Calculated properties

Mn2AlB2 (manganese aluminum boride) (P4/mbm) | r2SCAN | total solar absorptance of an opaque surface: 49 % | luminous transmittance T_lum for a 10 nm thin film: 21 % | width of the hyperbolic frequency range: 0.00 eV | mean interband ε″ (800–2500 nm): 27
C14H17FN2O2S (P21) | r2SCAN+rVV10 | Bader volume averaged over C sites: 9.3 Å^3 | Bader volume averaged over H sites: 6.5 Å^3 | Bader volume averaged over O sites: 18.1 Å^3 | Bader volume averaged over N sites: 12.3 Å^3 | Bader volume averaged over S sites: 15.7 Å^3 | Bader volume averaged over F sites: 15.9 Å^3
TlRaIO6 (P312) | HSE06 | calculated bandgap: 3.13 eV
titanium iridium germanide (Ti3Ir2Ge3) (P-62m) | r2SCAN | mean interband ε″ (800–2500 nm): 22